Crystal & Symmetry & Theory & Remark & Formation energy per atom [eV/atom] \\
\hline
Sc2TiZnN & P4/mmm & HSE & doubtful: it includes the strain energy of another functional's geometry & -0.99 \\
Ti3Co2Cu3 & P-62m & r²SCAN+rVV10 & - & -0.16 \\
CuAlCOCl4 & P-1 & r²SCAN-L & doubtful: it includes the strain energy of another functional's geometry & -1.20 \\
Pd2AlSn3 & Pn-3m & DFT-LDA & doubtful: it includes the strain energy of another functional's geometry & -0.40 \\
Sn7Ge6Pb2Si & Pm & optB88-vdW & doubtful: it includes the strain energy of another functional's geometry & 0.12 \\
Rh2PtSn & P4/mmm & PET-OMat-S (machine-learned potential) & - & -0.33 \\
LuScInF7 & Amm2 & SG4 & doubtful: it includes the strain energy of another functional's geometry & -3.40 \\
TaNbBi2O10 & Amm2 & HSE & - & -1.58 \\
PbSi4C3Ge2 & Cm & HSE & - & 0.38 \\
monoclinic tungsten diphosphide & - & HSE & doubtful: it includes the strain energy of another functional's geometry & -0.42 \\
ScBr2I & C2/m & vdW-DF2 & - & -1.90 \\
Hf2MoPd & Fm-3m & HSE & doubtful: it includes the strain energy of another functional's geometry & -0.46 \\